DFT results

r2SCAN predicts that Ti3Pd2Si3 (space group Cmcm, no. 63) has a shear modulus G of 75.9 GPa, an elastic modulus of 198 GPa, a Poisson's ratio of 0.30, a crystallographic density Dx of 6.10 g/cm^3, a bulk modulus under hydrostatic loading of 167 GPa and a universal anisotropic index of 0.89.
r2SCAN gives Sc3Pt4Ge4 (space group Immm) a shear modulus G of 67.4 GPa, an elastic modulus of 177 GPa, a Poisson's ratio of 0.31, a crystallographic density Dx of 10.6 g/cm^3, a bulk modulus under hydrostatic loading of 156 GPa and a universal anisotropic index of 0.23.
r2SCAN+U predicts that Y2CoCrO6 (space group P21/c, no. 14) has a shear modulus G of 104 GPa, an elastic modulus of 267 GPa, a Poisson's ratio of 0.28, a crystallographic density Dx of 6.00 g/cm^3, a bulk modulus under hydrostatic loading of 203 GPa and a universal anisotropic index of 0.17.
r2SCAN gives HfTiInC (space group P-3m1, no. 164) a shear modulus G of 102 GPa, an elastic modulus of 245 GPa, a Poisson's ratio of 0.20, a crystallographic density Dx of 8.97 g/cm^3, a bulk modulus under hydrostatic loading of 136 GPa and a universal anisotropic index of 0.08.
r2SCAN predicts that Ba3Rh(BO3)3 (space group R-3) has a shear modulus G of 43.2 GPa, an elastic modulus of 113 GPa, a Poisson's ratio of 0.30, a crystallographic density Dx of 5.42 g/cm^3, a bulk modulus under hydrostatic loading of 93.1 GPa and a universal anisotropic index of 0.47.
r2SCAN+rVV10 gives Ba2AgGa (space group R3m, no. 160) a shear modulus G of 6.1 GPa, an elastic modulus of 16.0 GPa, a Poisson's ratio of 0.32, a crystallographic density Dx of 4.72 g/cm^3, a bulk modulus under hydrostatic loading of 11.6 GPa and a universal anisotropic index of 5.4.
r2SCAN gives YMg5Pd (space group Cmcm, no. 63) a shear modulus G of 23.2 GPa, an elastic modulus of 60.7 GPa, a Poisson's ratio of 0.31, a crystallographic density Dx of 3.41 g/cm^3, a bulk modulus under hydrostatic loading of 51.8 GPa and a universal anisotropic index of 2.7.
r2SCAN+U predicts that Ba2MnTaO6 (space group C2/c, no. 15) has a shear modulus G of 85.0 GPa, an elastic modulus of 214 GPa, a Poisson's ratio of 0.26, a crystallographic density Dx of 7.50 g/cm^3, a bulk modulus under hydrostatic loading of 147 GPa and a universal anisotropic index of 0.28.